{"formula": "monoclinic HfO2", "case": "Lu_{Hf}–Sc_{Hf} pair", "xc": "HSE06", "remark": "the host may rearrange around Lu_Hf–Sc_Hf(+2); the host may rearrange around Sc_Hf(+1)", "binding energy (positive if they attract) (Fermi level at the host's own trapped hole's level) [eV]": 0.91}